Computed values

We ran rev-vdW-DF2 on CH2CHCH adsorbed on Al/Rh-terminated RhAl(110) precovered with 3.0 I per nm² (1.01 nm² cell) and found that its net charge of the adsorbed species by Bader analysis is -0.91 e, its adsorption-induced work function change is -0.16 eV and its highest harmonic wavenumber of the adsorbate is 3020 cm⁻¹.
When an In atom (bonded to 5 O; 3.00 Å from the defect) at interstitial H (charge -1; as H on metal; nearest metals In at 1.8 Å, In at 2.3 Å, In at 2.7 Å, In at 3.0 Å and Ga at 3.2 Å) in amorphous In-Ga-Zn-O (In:Ga:Zn = 3:1:1) is calculated with DFT (r2SCAN) (remark: such values missed their lab check, which had only other elements; a learned potential made the glass; usually not the lowest form at this charge), the ¹¹⁵In NMR quadrupolar coupling parameter C_Q is 106 MHz and the η (EFG) is 0.82.
When the V_Ti–Cl complex in TiAlN₂ [I4₁/amd] is calculated with r2SCAN+rVV10 on rescaled r2SCAN geometries (remark: not checked against measurements; the small cell strains the interstitial, raising its energy; the lone vacancy reconstructs, with one Al atom moved from its own site to a site of Ti), the log₁₀ cv for 50% Cl trapping at 100 °C (cv in vacancies per host atom) is -24.4, the log₁₀ cv for 50% Cl trapping at 400 °C (cv in vacancies per host atom) is -13.4 and the log₁₀ cv for 50% Cl trapping at 800 °C (cv in vacancies per host atom) is -8.2.
We ran r2SCAN+rVV10//rev-vdW-DF2 on the surface step Si₂Cl₆* → SiCl₂SiCl₃* + Cl* on the Ni termination of δ-Ni₂Si(100) (cell axes b < a < c) covered beforehand with 3.8 CO per nm² (in-plane cell area 1.05 nm²) (remark: the same calculation in rev-vdW-DF2 missed its lab check on clean surfaces' barriers; the layer rearranges into a higher form than its reference, and a lower one may exist; DFT didn't follow the whole path) and found that its Ea from the adsorbed reactant is 0.46 eV.
When the reaction Zn(tfac)2* → Zn vacancy + Zn(tfac)2(g) (tfac = trifluoroacetylacetonate) at a top Zn atom (originally bonded to 4 Cl) on ZnCl₂(100) (δ polymorph) (surface area of 1.82 nm² per cell) is calculated with HSE06-D3(BJ)//r2SCAN+rVV10 (remark: not checked against measurements; a state may be metastable), the energy change on desorption of the etch product is 1.66 eV.
We ran HSE06 ΔSCF on r2SCAN+rVV10 geometries on an O atom (in a molecule with no bond to the surface; bonded to S; one of 2 alike) of intact adsorbed MeSO3H on TMS-functionalized α-cristobalite SiO₂(101) with 2.4 O-TMS and 2.4 OH per nm² (at a coverage of 0.61/nm²) (remark: not checked against measurements; one of several forms of this termination) and found that its O 1s binding energy shift relative to O bonded to S in gas-phase methanesulfonic acid is -1.21 eV.
We ran DFT (r2SCAN) on Ga migration by the interstitial mechanism in TiSi [Pnma] (axes b < c < a) and found that its Bader charge on Ga in the most stable configuration is -0.64 e, its magnetic moment of the gallium atom in the minimum-energy configuration is 0 μ_B, its defect relaxation volume in the ground state is 20.3 Å³, its shortest Ga-Si distance in the lowest-energy state is 2.35 Å and its shortest Ga-Ti distance in the lowest-energy state is 2.59 Å.
We ran rev-vdW-DF2 on the band of the bend of OH bonded to three La (the 4th highest in wavenumber of 4 such; one mode per cell) at the reacting site before the step O-H* + HfCl4 → O-HfCl3* + HCl on hydroxylated (0001) surface of hexagonal La₂O₃ with 10.0 OH groups per square nanometer (in-plane cell area of 1.2 nm²) (remark: not checked against measurements; one of several forms of this termination) and found that its infrared band strength per cell for out-of-plane polarisation is 1.7 km/mol.
When an O atom (neighbours Ga at 1.84 Å (which has 4 O), Ga at 1.84 Å (3 O), Zn at 1.89 Å (4 O); 2.61 Å from the defect) at an O vacancy holding one H (charge -1; as H on metal; the missing O was bonded to 3 Ga; nearest metals Ga at 1.8 Å, Ga at 1.8 Å, Ga at 1.9 Å, Zn at 3.6 Å and Ga at 3.6 Å) in amorphous Ga-Zn mixed oxide with a molar Ga-to-Zn ratio of 5:1 is calculated with HSE06 on r2SCAN geometries (remark: such values missed their lab check; a learned potential made the glass; metals trap two of the electrons), the ¹⁷O quadrupolar coupling constant C_Q is 4.59 MHz and the η (EFG) is 0.58.
We ran binary-encounter-Bethe (BEB) theory on G0W0 levels//ωB97X-D3(BJ) on gaseous La(SiH3)3 (name: tris(silyl)lanthanum) (remark: not checked against measurements) and found that its Maxwellian-averaged ionization rate coefficient at an electron temperature of 2 eV is 1.7e-15 m³/s, its Maxwellian-averaged ionization rate coefficient at an electron temperature of 3 eV is 1e-14 m³/s, its Maxwellian-averaged ionization rate coefficient at an electron temperature of 5 eV is 5.1e-14 m³/s and its Maxwellian-averaged ionization rate coefficient at an electron temperature of 10 eV is 2.1e-13 m³/s.
When Ir_Ga in zinc-blende gallium arsenide (charge 0, spin 1, about Cs symmetry, nucleus: Ir with 4 As at 2.38 to 2.41 Å, part of the defect and with the most spin) is calculated with r2SCAN on HSE06 geometries (remark: transition-metal guests' couplings missed their lab check; the ground state is unsure; the orbital term is left out, and may be large; the isotropic part lacks core polarization; in a test radical the isotropic part was over 25% off the all-electron value), the anisotropic ¹⁹³Ir hyperfine constant b (A∥ = a + 2b) is -9.80 MHz.
We ran r2SCAN+rVV10 on a single Sn adatom on bare CoSi2(111), ending in a Si-Co-Si trilayer (before reaction with the surface) (remark: this method missed its lab check) and found that its binding energy relative to the free atom (positive = bound) is 4.63 eV.
When the reaction Al* + 3 F* + Al(CH3)3(g) → Al vacancy + AlF2(CH3)(g) + AlF(CH3)2(g) at a top Al atom (originally bonded to 3 F and 3 O) on fluorinated α-Al₂O₃(0001) with 10.2 F/nm² (rebuilt surface structure, A_cell = 1.37 nm²) is calculated with r2SCAN+rVV10 (remark: this method missed its lab check on which materials etch; the surface has many rebuilt forms, and lower ones may exist), the overall reaction energy, normalised to the number of atoms removed is 4.40 eV.
We ran one-shot HSE06 on r2SCAN+rVV10 orbitals and geometries on a free-standing (111) film of 4 cation layers cut from polar orthorhombic (Pca21) Hf0.5Zr0.5O2 (polar axis c, Hf and Zr in alternate planes, with 4 H2O taken up on each face and 1 × (H⁺ taken off on the positive face and H⁺ added on the negative face) per 45 Å² cell) (remark: not checked against measurements) and found that its excess energy over the bulk monoclinic (P21/c) polymorph and free H₂O molecules at 0 K is 5.2 meV per cation.
When the F_O-Vac_O complex in ZrSiO₄ (zirconium silicate) [I4₁/amd] (charge 0, spin 1/2, about Cs symmetry, nucleus: Zr with 7 O at 2.08 to 2.29 Å and 1 F at 2.09 Å, 4.37 Å from the atom with the most spin) is calculated with hybrid DFT (HSE06) (remark: not checked against measurements; this charge is never the stable one), the ⁹¹Zr nuclear quadrupole coupling constant (NQCC) is -20.4 MHz and the quadrupole asymmetry parameter is 0.12.
When thermal ALD MoSi₂ grown on Si-terminated (10-11) hexagonal MoSi₂ with MoF₅, SiCl₄ and H₂ dosed in that order (doses: 10 Pa for 2 s then 100 Pa for 10 s then 100 Pa for 10 s, with 5 s purges) is calculated with a mean-field microkinetic model on optB88-vdW//rev-vdW-DF2 (worse than guessing on published processes) (remark: this model missed its lab check; saturation is unsure, as dense layers rebuild the surface; self-limited growth, off the film's composition), the net Mo deposition per ALD cycle at 400 °C is 0.17 atoms/nm² and the net Si deposition per ALD cycle at 400 °C is 0.00 atoms/nm².